Within r²SCAN+rVV10, the reaction O-AlMeCl* + H2O → O-AlCl(OH)* + CH4 (co-reactant's ligand exchange; following O-H* + AlMe2Cl → O-AlMeCl* + CH4; the grafted Al is bonded to one O and one OH of the surface) on hydroxylated hexagonal-phase La2O3 (0001) (OH coverage = 10.0 nm⁻²) (1.20 nm² slab cell) (remark: the saddle covers only a later part of the step) is found to have a Al-O distance at the transition state (a bond that the reaction forms) of 1.75 Å, a H-O distance at the transition state (a bond that the reaction forms) of 0.96 Å, a H-C distance at the transition state (a bond that the reaction forms) of 1.31 Å, a O-H distance at the transition state (a bond that the reaction breaks, shorter of two) of 1.35 Å, a O-H distance at the transition state (a bond that the reaction breaks, longer of two) of 3.25 Å and a Al-C distance at the transition state (a bond that the reaction breaks) of 2.14 Å.